* gaseous ZrCp2Me2, name: bis(cyclopentadienyl)dimethylzirconium: ωB97X-D3(BJ) Hirshfeld charge on the Zr atom 0.49 e, Hirshfeld charge on each cyclopentadienyl ligand -0.02 e, Hirshfeld charge on each methyl ligand -0.23 e
* gaseous ZrCl⁻, triplet, anion of: zirconium monochloride: ωB97X-D3(BJ) Hirshfeld charge on the Zr atom -0.60 e, Hirshfeld charge on the Cl atom -0.40 e, Hirshfeld spin population on the Zr atom 1.95, Hirshfeld spin population on the Cl atom 0.05